Simulation summary

When Ru incorporated on the Sc sublattice in cubic Sc2O3 (site 8a, first coordination shell 6 × O, average site–O distance 2.12 Å) is calculated with DD-RSH-CAM, the d_min(Ru–O), q = +4 is 1.86 Å, the Ru displacement from the ideal lattice site, charge state +4 is 0.10 Å, the d_min(Ru–O), q = +2 is 1.94 Å, the Ru displacement from the ideal lattice site, charge state +2 is 0.00 Å, the d_min(Ru–O), q = +1 is 2.00 Å and the Ru displacement from the ideal lattice site, charge state +1 is 0.00 Å.